DFT results

r2SCAN+U predicts that Li₄Cu₃AcF₁₂ (Im-3) has a small-sphere absorption in water over the 400–700 nm range of 0.04 μm²/μm³ and a small-sphere absorption in water over the 700–1350 nm range of 0.00 μm²/μm³. DFT (r2SCAN) gives CaMgIn (P6₃/mmc) a small-sphere absorption in water over the 400–700 nm range of 23 μm²/μm³ and a small-sphere absorption in water over the 700–1350 nm range of 5.3 μm²/μm³. DFT (r2SCAN) predicts that BaZn₂ (C2/m) has a small-sphere absorption in water over the 400–700 nm range of 23 μm²/μm³ and a small-sphere absorption in water over the 700–1350 nm range of 6.1 μm²/μm³. DFT (r2SCAN) predicts that EuCdPb (P6₃mc) has a small-sphere absorption in water over the 400–700 nm range of 11 μm²/μm³ and a small-sphere absorption in water over the 700–1350 nm range of 2.8 μm²/μm³.